First-principles data

Task: estimate the HSE06 on r2SCAN geometries result for InN:Te (P63mc, [Te] = 2.0×10²¹ cm⁻³, 6.25% of N sites) (neutral dopants in a periodic supercell, undoped r2SCAN lattice parameters, without SOC) (remark: not checked against measurements).
Answer: change in energy with doping of the lowest level arising from valence band edge splitting -0.287 eV, lowest-sublevel spectral weight of the split valence band edge E<sub>v</sub> 29 %, shift caused by doping in the second lowest of the levels split from the top of the valence band 0.210 eV and spectral weight carried by the second-lowest component of the split valence band maximum 56 %

Q: What does HSE06 on r2SCAN geometries give for magnesium-doped SiGe (F-43m) with a dopant concentration of 7.3×10²⁰ atoms/cm³ (3.12% of the germanium replaced) (chemically ordered alloy, periodic neutral impurities, r2SCAN lattice of the undoped host, spin-orbit coupling neglected) (remark: not checked against measurements; its carriers are neither clearly free nor bound; the valence band edge is ill-defined)?
A: The energy of the lowest minority-spin VBM-derived level relative to the undoped VBM is -0.429 eV, the minority-spin spectral weight of the lowest level of the split valence band edge is 41 %, the doping-induced shift of the second-lowest level of the split valence band edge (minority spin) is 0.556 eV and the minority-spin spectral weight of the second-lowest VBM sublevel is 57 %.